[rev-vdW-DF2//r2SCAN+rVV10] Si(100)-(2×1) slab, one OH plus one H per dimer, every OH on the same row side, etch step (*Si)2(*SiH)Si(OH) + H2O(g) + H2O(g) → (*Si)(*SiH)Si(OH)2 + *SiH + H2O(g) (H2O breaking the Si-Si back bond, with a second H2O as the proton's relay), in-plane supercell area: 1.18 nm2 (remark: not checked against measurements; a better way to the gas may need less): desorption energy of the gaseous product = 0.50 eV
[r2SCAN+rVV10] amorphous SiO2 with 4.1 OH per nm², etch step (*O)SiF3 + SF4(g) → *OSF3 + SiF4(g) (SF4 breaking the last Si-O back bond; once the site has reacted with 2 HF), at the Si that starts bonded to F at 1.56, F at 1.57, F at 1.57 and O at 1.60 Å, whose 1.60 Å bond breaks, 1.45 nm² cell (remark: not checked against measurements; a better way to the gas may need less; one patch of a glass that a learned potential made; one site of one small amorphous model; the surface is metastable, as it has a lower form): desorption energy of the gaseous product = 0.46 eV
[RPBE//r2SCAN+rVV10] Re(0001) with its terrace covered by 5.7 Cl per nm², etch step *ReCl4 + *Cl → ReCl5(g) (the Re is an adatom, and takes Cl from the terrace), in-plane supercell area: 1.05 nm2 (remark: not checked against measurements; a structure isn't fully relaxed; the open-shell product is less sure): desorption energy of the gaseous product = 1.38 eV, desorption energy of the gaseous product (from its lowest adsorbed form found) = 1.69 eV
[HSE06-D3(BJ)//r2SCAN+rVV10 with a ωB97M-V cluster correction] Si(001)-(2×1):Cl, reaction AsH3(g) + Cl* → AsH2* + HCl(g) (exchange with a surface group; the two bonds swap partners) at a surface Ge atom next to Si, computational cell spanning 2.36 nm^2 (remark: not checked against measurements; includes a rearrangement after desorption): desorption energy of the gaseous product = -0.16 eV